r²SCAN shifted to the HSE06 gap predicts that Bi4Ba8O17 (space group Cm) has a n_∞ of 2.19, a high-frequency dielectric constant of 4.80, a refractive index n (λ = 589 nm) of 2.46, a Δn(λ → ∞) of 0.064, an optical birefringence at 589 nm of 0.218 and an absorption threshold for vertical transitions at α = 1 μm⁻¹ of 1.91 eV.